Computed values

OH-terminated α-cristobalite SiO2(101) with 4.9 single Si-OH groups per nm², band of the torsion of OH bonded to Si (one mode per cell) at the reacting site after the step O-Ru(C5H5)* + H2O + H2O → O-Ru(OH)* + CpH + H2O (earlier: RuCp2 binds at O-H and loses Cp as CpH), in-plane cell area of 1.6 nm²; r2SCAN+rVV10 (remark: such values missed their lab check in r2SCAN+rVV10; the product may have lower forms); harmonic wavenumber 827 cm-1; harmonic wavenumber with D in place of H 594 cm-1